DFT results

Within HSE06, the Cr<sub>i</sub> defect in bixbyite dysprosium(III) oxide (with the pure elements as reservoirs) (remark: a lower state may be missing; a hybrid suits this metal reservoir poorly; the guest's 4f shell is frozen; not checked against measurements) is found to have a formation energy (charge 0, Fermi level at VBM) of 4.98 eV.
Al<sub>Si</sub>–Al<sub>Si</sub> in sinoite (disilicon dinitride oxide) (charge -1, spin 1/2, about C1 symmetry, nucleus: Al with 1 O at 1.70 Å and 3 N at 1.81 to 1.87 Å, part of the defect, 1.87 Å from the atom with the most spin) was studied in DD-PBE0 on HSE06 geometries (remark: the isotropic part lacks core polarization), where its ²⁷Al isotropic hyperfine coupling constant equals -23.6 MHz and its b(²⁷Al) = (A<sub>∥</sub> − A<sub>iso</sub>)/2 equals 0.48 MHz.
Within r2SCAN+rVV10, the band of the Si-Si stretch of SiH2 bonded to Cl and Si (mixed with the motion of the slab's own bonds; one mode per cell) at the reacting site after the step SiH2Cl2(g) → SiH2Cl* + Cl* (at two neighbouring top atoms (bare Si and bare Si)) on otherwise H-passivated (111) surface of Si (1.2 nm² cell) (remark: the product may have lower forms) is found to have an average length of the bonds undergoing the stretching vibration of 2.352 Å and a longitudinal interatomic force constant (Cartesian IFC) of the bond of 8.7 eV/Å².
Within HSE06, Al<sub>Ga</sub>–H<sub>i</sub> in wurtzite gallium(III) nitride (net spin 1 μB at charge 0 and 0 μB at charge -1) (remark: one charge is never the lowest (negative U); the pair isn't bound at some charges; such values missed their lab check) is found to have a relaxation energy in charge state 0, from the equilibrium geometry of charge state -1 of 0.94 eV, a S<sub>HR</sub> in charge state 0, from the geometry of charge state -1 of 21, an effective mode energy in charge state 0, one-dimensional 0/-1 configuration coordinate of 42 meV, a relaxation energy in charge state -1, from the equilibrium geometry of charge state 0 of 1.12 eV, a S<sub>HR</sub> in charge state -1, from the geometry of charge state 0 of 22 and an effective mode energy in charge state -1, one-dimensional 0/-1 configuration coordinate of 49 meV.
the reaction CH3N* → CH2N* + H* on Ni/Si-terminated NiSi(010) (axes b < a < c) was studied in harmonic transition-state theory on RPBE//rev-vdW-DF2 (remark: the barrier may be too low, as DFT didn't follow the whole path), where its log10 of the forward rate coefficient in s⁻¹ at 200 °C equals -0.7, its log10 of the forward rate coefficient in s⁻¹ at 300 °C equals 1.6, its log10 of the forward rate coefficient in s⁻¹ at 400 °C equals 3.2 and its log10 of the reverse rate constant in s⁻¹ at 300 °C, per site at unit coverages equals 6.6.
Within PBEsol, the band of the bend of OH bonded to Si (mixed with the Si-O stretch of OH bonded to Si; motion of the slab's own bonds; the 5th highest in wavenumber of 6 such; one mode per cell) at the reacting site before the step Si-O-H* + HfCl4 → Si-O-HfCl3* + HCl (earlier: SiCl4 binds at O-H and loses Cl as HCl, then H2O replaces the grafted group's Cl with OH, releasing HCl (three times)) on SiO<sub>2</sub>(101) (α-cristobalite, 4.9 single silanols/nm²) (1.6 nm² cell) (remark: not checked against measurements) is found to have an infrared intensity per cell for polarization perpendicular to the surface of 150 km/mol.
Within rev-vdW-DF2, the reaction TiCp2* → Ti(Cp)* + (Cp)* on N/Ti-terminated TiN(100) (remark: this method puts whole depositions too far uphill) is found to have a reaction energy relative to isolated adsorbed species, without coadsorbate interactions of 0.36 eV.
Within r2SCAN, zinc metal(11-20) (P6<sub>3</sub>/mmc, no. 194) (15.7 Å slab, relaxed in the 1×1 cell, cut between atomic planes 1.30 Å apart, on one of the slab's two faces, for the Zn atom 0.90 Å below the outermost atom) (remark: may depend on the slab's thickness) is found to have an outward relaxation relative to the bulk-terminated position of 0.16 Å, a magnitude of the lateral shift from the unrelaxed bulk position of 0.46 Å, a net Bader charge of -0.01 e and a minimum Zn-Zn distance of 2.472 Å.
Within RPBE-D3(0) on r2SCAN+rVV10 geometries, a single B atom on free-standing monolayer 1H-WSe<sub>2</sub> with two Se vacancies, one per face, as close together as possible (at the transition state for passing through) (remark: bonds of the sheet break open) is found to have a total magnetic moment of 1 Bohr magnetons.
Within r2SCAN + T-matrix and Boltzmann transport, the Be<sub>Ga</sub> defect in IGZO (R3m, no. 160) (ordered model, charge +1, no free-carrier scattering, 1e20 defects/cm³) (remark: this method missed its lab check on dopants that give free carriers; the defect's scattering is probably a little low; the real, disordered material conducts heat much less well) is found to have a 300 K lattice thermal conductivity k<sub>⊥c</sub> of 19.9 W/(m K) and a c-axis lattice thermal conductivity κ<sub>L</sub> at 300 K of 14.0 W/(m K).
A C atom (bonded to 3 H and N) of intact adsorbed MeNH2 on Ru(0001), with a quarter layer of O in hcp hollows (2×2) (coverage 0.99 per nm²) was studied in r2SCAN on r2SCAN+rVV10 geometries, where its ground-state q<sub>Bader</sub>(C) equals 0.33 e, its final-state partial charge on C from Bader analysis, including the charge of the core hole equals -0.81 e and its increase in the adsorbate's Bader electron population with the core hole (an overestimate of the charge transfer) equals 0.34.
Within PBEsol ΔSCF on HSE06 geometries, a Si atom (bonded to 3 O at 1.62 to 1.64 Å and 1 Si at 2.32 Å; 1.4 Å from the defect's centre; 6.7 Å into the amorphous SiO2 from the other interface) at an O vacancy (charge 0; 6.2 Å into the amorphous SiO2 from the interface) in a stack of m-phase HfO<sub>2</sub>(001) on an amorphous SiO<sub>2</sub> layer (remark: atoms' shifts narrowly missed their lab check; one small model of the interface; the frozen core made Si's shifts 12% too large in test molecules) is found to have a Si 2p XPS peak shift toward higher binding energy from the average position inside the amorphous SiO<sub>2</sub> before the defect is introduced of -1.01 eV, a Si 2p core-level shift in the initial-state approximation, relative to the average for atoms inside the amorphous SiO<sub>2</sub> in the absence of the defect of -0.58 eV and a total minus initial-state Si 2p BE shift, both measured from the mean line inside the amorphous SiO<sub>2</sub> with the defect absent of -0.43 eV.
Within PBEsol ΔSCF on r2SCAN geometries, the W<sub>Ga</sub> defect in cubic gallium(III) arsenide (charge -1, atom: W with 4 As at 2.42 to 2.43 Å, part of the defect) (remark: such values missed their lab check, which had only other elements; one k-point can split like atoms by about 0.3 eV; less sure, as charge may have moved towards the hole) is found to have a W 4f core-level binding energy shift relative to interstitial W in charge state 0 of -0.37 eV.
Within HSE06 on r2SCAN geometries, 2H-CdSe (P6₃mc) doped with In at 6.25% of the Cd sites (1.1×10²¹ In per cm³) (periodic array of neutral dopants, at the undoped r2SCAN+rVV10 lattice, no spin-orbit coupling) (remark: not checked against measurements) is found to have a Fermi energy above the conduction band edge for jellium doping of the pure host to the same electron density of 1.591 eV.
Within PBEsol on r2SCAN geometries, the Hf<sub>Al</sub> defect in niobium trialuminide (I4/mmm, no. 139) (the lowest of the inequivalent sites, rich limits set by the pure elements or spontaneous vacancies, ignoring other compounds) (remark: not checked against measurements) is found to have a solution energy of Hf under Nb-rich conditions, relative to bulk Hf of 0.28 eV and a solution energy of Hf under Al-rich conditions, relative to bulk Hf of 0.85 eV.
Within ωB97M(2) with measured sublimation enthalpies, the reaction Pt(MeCp)(CH3)3(g) + 9 NH3(g) → Pt(s) + 9 HCN(g) + 17 H2(g) (remark: the same calculation in ωB97M-V missed its lab check) is found to have a Δ<sub>r</sub>H(298 K) of 15.29 eV.
oxygen vacancy in amorphous In–Ga–Mg–O (In:Ga:Mg = 1:1:1) (mean over sites) was studied in HISS + transition-state theory with r2SCAN prefactors (remark: a learned potential made the glass; not checked against measurements; in r2SCAN it would probably ionise first at most sites; a larger cell would probably lower r2SCAN's barrier at most sites), where its lg(k/s⁻¹) of lowest-barrier vacancy hopping at 100 °C in charge state 0 equals -13.6, its lg(k/s⁻¹) of lowest-barrier vacancy hopping at 250 °C in charge state 0 equals -5.8 and its lg(k/s⁻¹) of lowest-barrier vacancy hopping at 400 °C in charge state 0 equals -1.4.
Within DD-r2SCAN, Mg<sub>Si</sub>–Va<sub>Si</sub> in 4H-carborundum (on the quasi-cubic site of Si and the quasi-cubic site of Si, net spin 0 μB at charge 0 and 1 μB at charge -1, in a metastable form at charge 0) (remark: the same atoms are lower as another defect; may be a broken-symmetry spin state; such barriers missed their lab check, and real ones can be far lower) is found to have a Marcus barrier height for hole trapping at the defect with charge -1 of 0.13 eV.
Within ωB97M-V//ωB97X-D3(BJ), the gas-phase dissociative ionization e⁻ + AsCl2(NiPr2) → AsCl2⁺ + NiPr2 + 2 e⁻ (remark: not checked against measurements) is found to have an E<sub>th</sub> (thermochemical, 0 K) of 11.15 eV.
the reaction Ir(Me-amd)(CO)2* → Ir(CO)2* + Me-amd* on Ir(111) precovered with 11.2 Al per nm² (1.61 nm² cell, Me-amd: N,N'-dimethylacetamidinate) was studied in harmonic transition-state theory on rev-vdW-DF2 (remark: this method missed its lab check on clean surfaces' barriers; the surface itself rearranges; the search may have missed a lower arrangement of the layer; may be too fast, as any rise to the separated fragments isn't counted), where its base-10 logarithm of the reactive sticking coefficient at 300 °C equals 0.0.
gaseous Cu(Me-amd)2 (name: bis(N,N'-dimethylacetamidinato)copper) was studied in ωB97M-V//ωB97X-D3(BJ) (remark: not checked against measurements), where its vertical ionization energy equals 7.00 eV and its vertical detachment energy of the rearranged anion equals 3.07 eV.
Within HSE06 on r2SCAN geometries, Mn-doped 4H-SiC (P6₃mc, 1.3×10²¹ cm⁻³, 2.78% of Si sites substituted) (periodic array of neutral dopants, site beside 4 C (quasi-cubic), at the undoped r2SCAN lattice, site symmetry 3m, no spin-orbit coupling) (remark: not checked against measurements; another form is close in energy, and other methods may prefer it) is found to have a calculated mean energy of the minority-spin Mn d level in the gap (above the valence band edge) of 3.26 eV, a calculated bottom of the minority-spin Mn d level in the gap (above the valence band edge) of 3.26 eV, a calculated top of the minority-spin Mn d level in the gap (above the valence band edge) of 3.26 eV, a filling of the minority-spin Mn d level in the gap of 0.0 % and a share on Mn of the minority-spin Mn d level in the gap of 38 %.
An O atom (bonded to 4 Zn; 3.07 Å from the defect) at an O vacancy holding one H (charge +1; as H on metal; the missing O was bonded to 1 In and 3 Zn; nearest metals In at 2.0 Å, Zn at 2.1 Å, Zn at 2.3 Å, Zn at 3.1 Å and Zn at 3.2 Å) in amorphous In-Zn-O with In:Zn = 1:5 was studied in LAK on r2SCAN geometries (remark: such values missed their lab check; a learned potential made the glass), where its ¹⁷O C_Q equals 1.86 MHz.
Within r2SCAN+rVV10, the reaction Ga-O + HF → Ga-F + H-O of one molecule with one Ga-O bond in vitreous Ga<sub>2</sub>O<sub>3</sub> (at one 1.84 Å bond picked for a low transition state, with the attacked Ga bonded to 4 O, and the leaving O to 3 Ga at angles of 94° and 118° to the bond, in the product) (remark: a learned potential made the glass; other bonds change too; the attacked bond doesn't fully break) is found to have a leaving-group distance d(Ga–O_lg) at the attacked Ga of 1.95 Å, a Ga···F separation of the attacked centre and the guest molecule's F of 1.85 Å, an interatomic distance between the reacting molecule's F and the migrating H of 2.49 Å and an interatomic distance between the departing O and the migrating H of 0.99 Å.